{"compound": "tetragonal ordered Mg0.5Zn0.5S", "space_group": "P-4m2", "system": "anion: S", "method": "HSE06", "ΔE_hydrolysis (to H2S) [eV per H₂O]": -0.26}
{"compound": "stannite Cu2ZnSiS4", "system": "anion: S", "method": "HSE06", "ΔE_hydrolysis (to H2S) [eV per H₂O]": -0.84}